Calculated properties

* an isolated pair of neutral S and Mo atoms, lowest electronic state found, spin-unrestricted: scalar-relativistic Hartree-Fock (remark: unlike r2SCAN's) net number of unpaired spins at a separation of 0.4 Å 2, net number of unpaired spins at a separation of 0.45 Å 2, net number of unpaired spins at a separation of 0.5 Å 2, net number of unpaired spins at a separation of 1 Å 4, net number of unpaired spins at a separation of 1.1 Å 2, net number of unpaired spins at a separation of 1.2 Å 4
* exchange reaction Ga(CH3)3(g) + SiCl4(g) → Ga(CH3)2Cl(g) + SiCl3CH3(g): transition-state theory with Eckart tunneling on ωB97M-V//ωB97X-D3(BJ) (remark: not checked against measurements) log₁₀ reaction probability per collision (100 °C, high-pressure limit) -20.6, log₁₀ reaction probability per collision (200 °C, high-pressure limit) -17.5, log₁₀ reaction probability per collision (300 °C, high-pressure limit) -15.4, log₁₀ reaction probability per collision (400 °C, high-pressure limit) -13.9
* reaction Ir(acac)(CO)2* + O* → Ir(CH3C(O)CC(CH3)O)(CO)2* + OH* on Ir(111) precovered with 5.0 O per nm², 1.61 nm² cell, acac: acetylacetonate: optB88-vdW//rev-vdW-DF2 (remark: the same calculation in rev-vdW-DF2 missed its lab check on clean surfaces' barriers) ΔE‡ from the separately adsorbed reactants 1.89 eV
* CuAu-type InGaAs2, substitutional tin on the indium site, ordered alloy, lowest-energy configuration for each charge state: r2SCAN (remark: not checked against measurements) lowest eigenvalue of the elastic dipole tensor in charge state +1, with the Fermi level at the VBM (positive for lattice expansion) -1.0 eV, middle principal elastic dipole moment at charge +1, Fermi level at VBM (sign convention: positive expands the crystal) 2.2 eV, most positive principal value of the elastic dipole tensor for charge state +1, Fermi level pinned at the VBM (positive for an expansive defect) 2.2 eV
* gas-phase NH3 activation by MoCl4 through oxidative addition to yield MoH(NH2)Cl4: transition-state theory with Eckart tunneling on ωB97M-V//ωB97X-D3(BJ) (remark: this method missed its lab check on rates; needs a change of spin, so may be far slower; may be far slower at low pressure) common logarithm of the limiting high-pressure reaction probability per collision via the singlet route at 100 °C -29.9, common logarithm of the limiting high-pressure reaction probability per collision via the singlet route at 200 °C -24.6, common logarithm of the limiting high-pressure reaction probability per collision via the singlet route at 300 °C -21.1, common logarithm of the limiting high-pressure reaction probability per collision via the singlet route at 400 °C -18.5
* MoS2 monolayer on a polar α-In2Se3 monolayer, √7×√7 on 2×2 cells, rotated by 19°, the polar layer strained to fit, the polar layer's dipole away from MoS2, which lies on its sixfold side: optB86b-vdW (remark: not checked against measurements) vacuum-aligned VBM of MoS2 (vacuum taken below the polar layer) -5.107 eV, CBM offset ΔE_CBM of MoS2 referenced to the polar layer 1.352 eV, vacuum-aligned CBM of MoS2 (vacuum reference below the polar layer) -3.343 eV
* CHFBr⁻ + H dissociation channel of electron attachment to an isolated CH2FBr molecule: CCSD(T)//ωB97X-D3(BJ) (remark: not checked against measurements) thermochemical threshold at 0 K 2.84 eV
* a-Ga2O3, H atom (of a hydroxyl; nearest O at 1.006 and 1.57 Å; its O has Ga at 2.00 Å (which has 6 O), Ga at 2.00 Å (5 O), Ga at 2.32 Å (5 O)) at interstitial H (charge +1; as a hydroxyl; nearest metals Ga at 2.4 Å, Ga at 2.5 Å, Ga at 2.6 Å, Ga at 2.6 Å and Ga at 2.7 Å): LAK on r2SCAN geometries (remark: such values missed their lab check, which had only other elements; a learned potential made the glass) ²H quadrupole coupling constant C_Q 0.169 MHz, EFG tensor asymmetry 0.01
* NbAs [I4_1md], unsupported nanowire of diameter 0.44 nm with its axis along [100], made, 3 atoms per unit cell, composition NbAs2: PBEsol on rescaled r2SCAN geometries (remark: not checked against measurements) formation energy per atom relative to the bulk compound at 0 K (chemical potential of excess atoms taken from gray As) 1.544 eV/atom, excess energy normalised to nominal surface area (T = 0 K, μ of extra atoms taken from grey As) 1.57 J/m^2
* second intermediate in the aqueous cleavage of the Al-O bond of Al(OH)2(H2O)-OAl(OH)2(H2O) (a cluster model of Al2O3) by HO2⁻ (keeping its O-O bond), 3 further explicit waters, etchant at 1 mol/L, a path on which the metal first binds the new group; at this point: with the bond whole and a new group other than water on the metal: B3LYP-D4/C-PCM aluminum–oxygen separation along the bond to the leaving group 1.738 Å
* amorphous SiO2 with 4.1 OH per nm², carrying the product of O-H* + RuCpEt(CO)2 → O-Ru(C5H5)(CO)2* + C2H6, H2 adsorbed, A = 1.45 nm², P = 10 Pa: transition-state theory on rev-vdW-DF2//r2SCAN+rVV10 (remark: not checked against measurements; one patch of a glass that a learned potential made; the precursor's own reaction is doubtful; the slab has a lower form) log₁₀ of the equilibrium fractional surface coverage of the undissociated molecule at 250 °C, reactions excluded -8.1
* Sc-doped polar orthorhombic Hf0.5Zr0.5O2 (Pca2₁) with Sc on 6.25% of cation sites and charge-compensating vacancies on 1.56% of O sites, in-plane lattice fixed to the polar phase's (001) plane at +2% biaxial strain, most stable orientation of this phase, one Hf15Zr15Sc2O63 special quasirandom structure: r2SCAN+rVV10 ECN(O) 3.4, mean O bond length 2.143 Å
* low-density amorphous InGaZnO4 (5.24 g/cm³), H atom (neighbours Ga at 1.57 Å (which has 4 O); nearest O at 2.70 and 2.79 Å) at an O vacancy holding one H (charge -1; as H on metal; the missing O was bonded to 2 Ga and 1 Zn; nearest metals Zn at 1.5 Å, Ga at 1.7 Å, Ga at 2.1 Å, In at 3.3 Å and In at 3.8 Å): r2SCAN (remark: such values missed their lab check, which had only other elements; a learned potential made the glass; metals trap two of the electrons, and in HSE06 such forms are almost never as stable as charge +1) ²H quadrupole coupling constant C_Q 0.070 MHz, EFG tensor asymmetry 0.06
* alpha-Al2O3 [R-3c], substitutional bromine on the oxygen site, spin state with total moment 0 μB for defect charge +1 and 1 μB for defect charge 0: r2SCAN (remark: one charge is never the lowest (negative U); one vibration describes it poorly; one charge would lose its carrier to a band; such values missed their lab check) Huang–Rhys factor in charge state +1, starting from the geometry of charge state 0 74, ħω_eff, charge state q = +1, along the +1/0 configuration coordinate 39 meV, ħω_eff, charge state q = 0, along the +1/0 configuration coordinate 34 meV, photoluminescence linewidth at 0 K for recombination of a valence-band hole with the defect in charge state 0 0.67 eV
* association complex formed by InCl3 and SiH2Cl2 in the gas phase before they exchange ligands to yield InHCl2 and SiHCl3, multiplicity: singlet: ωB97X-D3(BJ) entropy relative to the separated reactants at 298 K and 1 bar -143.9 J/(mol K), d(In–Cl) of the additional bond between the reactants 2.69 Å, order of the additional indium-chlorine bond between the two reacting species from Mayer analysis 0.29, q_Hirshfeld (first reactant fragment) -0.20 e
* the reaction Si(CH3)(N(CH3)2)* → SiN(CH3)2* + CH3* on Mo(110): harmonic transition-state theory on r2SCAN+rVV10//rev-vdW-DF2 (remark: the same calculation in rev-vdW-DF2 missed its lab check on barriers) log10 of the forward rate coefficient in s⁻¹ at 200 °C 4.1, log10 of the forward rate coefficient in s⁻¹ at 300 °C 5.7, log10 of the forward rate coefficient in s⁻¹ at 400 °C 6.9, log10 of the site-normalized backward rate constant in s⁻¹ at unit coverages, 300 °C 1.8
* H-saturated 4H-SiC(0001), reaction H(g) + H* → H2(g) (abstraction by a radical) at a surface Si atom, 0.98 nm² surface cell: HSE06-D3(BJ)//r2SCAN+rVV10 (remark: r2SCAN+rVV10 missed its lab check on barriers; no saddle was found) overall energy barrier including desorption (largest rise from any state to a later one) 0.05 eV
* gas-phase dissociation (CF3)2C=CH2⁻ → CF3CCH2 + CF3⁻, parent molecule: hexafluoroisobutene: ωB97M-V//ωB97X-D3(BJ) (remark: not checked against measurements) dissociation energy at 0 K 3.19 eV
* a-In–Ga–Zn–O with cation ratio In:Ga:Zn = 1:1:4, O atom (bonded to 1 In, 1 Ga and 2 Zn; 3.96 Å from the defect) at interstitial H (charge +1; as a hydroxyl; nearest metals Zn at 2.5 Å, Zn at 2.5 Å, In at 2.6 Å, Zn at 2.7 Å and In at 2.7 Å): LAK on r2SCAN geometries (remark: such values missed their lab check; a learned potential made the glass; includes a lasting rearrangement of the glass) ¹⁷O quadrupole coupling constant (C_Q) 3.50 MHz
* B-Nb2O5, substitutional silicon on the oxygen site, occupying the 8f lattice site, whose first shell has 2 niobium atoms at 1.94 Å on average, under growth best suited to forming it, with element-referenced chemical potentials of -2.67 eV (silicon) and -3.19 eV (oxygen): r2SCAN with HSE06 band edges (remark: a lower state may be missing; an unsure finite-size correction; not checked against measurements) defect formation energy at the valence band maximum (q = +6) -16.73 eV, energy of defect formation with the Fermi level at the gap centre -4.55 eV
* single layer of NbOI2-type NbOBr2, with +2% biaxial strain applied, after relaxing an initially polar structure: r2SCAN+rVV10 (remark: not checked against measurements) d_min(Nb–O) for Nb with CN = 6 1.80 Å, largest Nb-O separation within the 6-atom coordination shell of Nb 2.15 Å, d_min(Nb–Br) for Nb with CN = 6 2.59 Å, largest Nb-Br separation within the 6-atom coordination shell of Nb 2.69 Å
* a 5-layer stack of WS2 in AbA CaC AbA BcB CbC stacking, sites lettered from the bottom, anions in capitals: HSE06 on r2SCAN+rVV10 geometries (remark: not checked against measurements) mean on-site electrostatic potential of layer 2 with respect to that of layer 1 (layers labeled from the bottom) 54.3 mV, mean on-site electrostatic potential of layer 3 with respect to that of layer 2 (layers labeled from the bottom) -49.0 mV, mean on-site electrostatic potential of layer 4 with respect to that of layer 3 (layers labeled from the bottom) -49.8 mV, mean on-site electrostatic potential of layer 5 with respect to that of layer 4 (layers labeled from the bottom) -6.8 mV
* an isolated pair of neutral P and Cu atoms, lowest electronic state found, head-on collision, by centre-of-mass energy: scalar-relativistic LDA (remark: not checked against measurements) minimum internuclear distance at a collision energy of 1000 eV 0.4693 Å, minimum internuclear distance at a collision energy of 3000 eV 0.3149 Å
* Si-terminated C49-TiSi2(021) slab (cell edges a < c < b) with adsorbed SiBr3: r2SCAN+rVV10//rev-vdW-DF2 (remark: the same calculation in rev-vdW-DF2 missed its lab check; some starts fell apart, so it may be short-lived) ΔE_form with HBr, SiH4 and H2 gases as the energy reference -3.39 eV